DFT results

Within rev-vdW-DF2 on r²SCAN+rVV10 geometries, a single Ti adatom on free-standing monolayer h-BN with an H-terminated six-atom ring vacancy (6 rim atoms, one H each) (remark: the same calculation in r2SCAN+rVV10 missed its lab check; an electronic state is unsure) is found to have an energy relative to the free atom (at the transition state for passing through) of -0.63 eV and an energy relative to an adatom on the pristine sheet (at the transition state for passing through) of 0.29 eV.
the surface reaction OH(ads) → H(ads) + O(ads) on Mo(321) was studied in rev-vdW-DF2 (remark: this method missed its lab check), where its activation barrier from the adsorbed reactant equals 0.82 eV.
an isolated pair of neutral Mg and Os atoms (lowest electronic state found, relative to the separate atoms) was studied in scalar-relativistic LDA (remark: not checked against measurements; lacks spin-orbit coupling, which matters here), where its interaction energy (1.5 Å apart) equals 11.29 eV, its interaction energy (1.6 Å apart) equals 7.075 eV, its interaction energy (1.8 Å apart) equals 1.955 eV, its interaction energy (2 Å apart) equals 0.075 eV, its interaction energy (2.2 Å apart) equals -1.082 eV and its interaction energy (2.4 Å apart) equals -1.450 eV.
Within r²SCAN+rVV10, polar orthorhombic (Pca21) Hf$_{0.5}$Zr$_{0.5}$O$_{2}$ with Lu on 12.5% of the cation sites and compensating vacancies on 3.12% of the O sites (fully relaxed Hf$_{14}$Zr$_{14}$Lu$_{4}$O$_{62}$ supercell, one special quasi-random structure) (remark: not checked against measurements) is found to have a mean optical permittivity of 4.74.
Within rev-vdW-DF2, the reaction Si3H8* → SiH3SiHSiH3* + H* on Si-terminated CoSi2(111) precovered with 6.3 CH2CHCH2 per nm² (cell cross-section 1.12 nm^2) (remark: this method missed its lab check on clean surfaces' barriers; the surface itself rearranges; the search may have missed a lower arrangement of the layer; the barrier may be too low, as DFT didn't follow the whole path) is found to have an activation barrier from the adsorbed reactant of 2.13 eV and an energy of the transition state relative to the gas-phase reactant of 1.67 eV.
Within r2SCAN meta-GGA, interstitial O in amorphous In-Ga-Zn oxide (In:Ga:Zn = 1:1:2) (at a site where it rests at charge 0 as a peroxide ion, with O bonded to Ga at 2.14 Å, Zn at 2.16 Å, In at 2.22 Å, and O bonded to Ga at 1.91 Å, Zn at 2.10 Å, Zn at 2.11 Å) (remark: a learned potential made the glass; not checked against measurements, and a related check on crystals missed; the RPA puts such levels lower in energy; one site in one model) is found to have a transition level below conduction band (0/-2) of 0.66 eV.
Within PBE0-D3(BJ), the gas-phase reaction GaMe2Br → GaMe2 + Br is found to have a Ga-Br distance to the leaving ligand in the reactant of 2.314 Å, a total Wiberg-Mayer bond order to the leaving ligand of 1.00, a relaxed force constant of the bond that breaks of 174 N/m, a Bader charge on the leaving ligand in the reactant of -0.59 e and an electronic dissociation energy to unrelaxed fragments of 423 kJ/mol.
the first intermediate in the aqueous cleavage of the Si-N bond of Si(NHSiH3)2(NH2)-NH2 (a cluster model of silicon nitride) by HF2⁻ (3 further explicit waters, etchant at 1 mol/L, associative path; at this point: adduct) was studied in ωB97M-V/SMD//B3LYP-D4, where its Si-N Wiberg bond order (bond to the leaving group) equals 0.76, its intrinsic atomic orbital charge on the central Si equals 1.75 e, its intrinsic atomic orbital charge on the leaving N equals -1.01 e and its Si-F Wiberg bond order (new bond) equals 0.45.
An In atom (with a share of the trapped electrons; neighbours O at 2.17, 2.17, 2.18 and 2.40 Å; nearest metal Zn at 2.75 Å; 1.66 Å from the defect) at an O vacancy (charge 0; the missing O was bonded to 2 In and 2 Zn; nearest metals In at 1.7 Å, Zn at 2.1 Å, In at 2.2 Å, Zn at 2.6 Å and Ga at 3.2 Å) in amorphous 3:1:1 indium-gallium-zinc oxide was studied in r²SCAN ΔSCF (remark: not checked against measurements; a learned potential made the glass), where its core-level In 3d binding-energy shift (relative to its element's mean in the defect-free film) equals -0.26 eV.
Within transition-state theory on rev-vdW-DF2//r²SCAN+rVV10, the reaction MoO2Cl2 → MoO2Cl* + Cl* on clean amorphous HfO$_{2}$ (1.19 nm² supercell, gas pressure 10 Pa) (remark: this method missed its lab check on sticking probabilities; no saddle was found; one patch of a glass that a learned potential made; the path is probably at a poor site; the product can fall back, so it assumes a further step that takes 1 s) is found to have a log10 of the net rate per site in s⁻¹, ignoring competing reactions (150 °C) of -2.1, a log10 of the net rate per site in s⁻¹, ignoring competing reactions (250 °C) of -1.6, a log10 of the net rate per site in s⁻¹, ignoring competing reactions (350 °C) of -1.2 and a log10 of the net rate per site in s⁻¹, ignoring competing reactions (450 °C) of -1.0.
A platinum interstitial defect in alpha-quartz silicon dioxide was studied in r²SCAN with HSE06 band edges (remark: a lower state may be missing), where its zero phonon line (electron capture at charge +1) equals 4.34 eV, its relaxation energy (electron capture at charge +1) equals 1.48 eV, its mean phonon energy (electron capture at charge +1) equals 62 meV, its classical barrier to nonradiative capture (electron capture at charge +1) equals 1.39 eV and its emission width at 300 K (electron capture at charge +1) equals 0.78 eV.
Zn and V co-doped wurtzite AlN (8.33% and 4.17% of cation sites, respectively) (stress-free, Al$_{42}$Zn$_{4}$V$_{2}$N$_{48}$ SQS supercell, one configuration, monodomain) was studied in HSE06 hybrid DFT (remark: the same calculation in r2SCAN+rVV10 missed its lab check), where its piezoelectric constant d33 equals 5.3 pm/V, its piezoelectric constant d31 equals -2.2 pm/V, its piezoelectric constant d15 equals -2.5 pm/V and its piezoelectric constant d33,f of a clamped film (along c) equals 3.93 pm/V.
B on Si's site next to interstitial Cu in diamond cubic Si (Fd-3m) (in its lowest form at each charge) was studied in r2SCAN meta-GGA, where its lowest principal value of the elastic dipole (positive if it expands the crystal) (charge 0) equals -7.3 eV, its middle principal value of the elastic dipole (positive if it expands the crystal) (charge 0) equals -6.1 eV and its highest principal value of the elastic dipole (positive if it expands the crystal) (charge 0) equals -6.1 eV.
Within DD-PBE0 on HSE06 geometries, a defect pair of a hydrogen interstitial defect and substitutional phosphorus on the silicon site in zincblende Si$_{0.5}$Ge$_{0.5}$ (an ordered alloy, charge +1, spin 1/2, about C3v symmetry, nucleus: H with 1 P at 1.50 Å and 1 Ge at 1.85 Å, part of the defect, 1.85 Å from the atom with the most spin) (remark: this charge is never the stable one) is found to have a net spin on the atom (in its Voronoi cell) of 0.130 electrons.
AlH$_{3}$(N(CH$_{3}$)$_{3}$)* on Al-terminated RuAl(100) was studied in detailed balance with unit sticking on optB88-vdW//rev-vdW-DF2 (remark: the same calculation in rev-vdW-DF2 missed its lab check on binding energies), where its log10 of the desorption rate constant in s⁻¹ (200 °C) equals -3.0, its log10 of the desorption rate constant in s⁻¹ (300 °C) equals 0.7 and its log10 of the desorption rate constant in s⁻¹ (400 °C) equals 3.2.
Within r2SCAN meta-GGA, diffusion of the N$_{\mathrm{O}}$-V$_{\mathrm{O}}$ complex in tetragonal rutile stannic oxide (path: the lowest for long-range travel along one line, charge +1) (remark: a rival form or path lies close; not checked against measurements) is found to have a migration barrier at a hydrostatic volume change of -1.5% of 1.954 eV, a migration barrier at a hydrostatic volume change of +1.5% of 2.011 eV, a migration barrier at -2% biaxial strain in the (001) plane of 1.812 eV, a migration barrier at +2% biaxial strain in the (001) plane of 2.086 eV, a migration barrier at -1% strain under uniaxial stress along [100] in the most favourable orientation of 1.910 eV and a migration barrier at +1% strain under uniaxial stress along [100] in the most favourable orientation of 1.941 eV.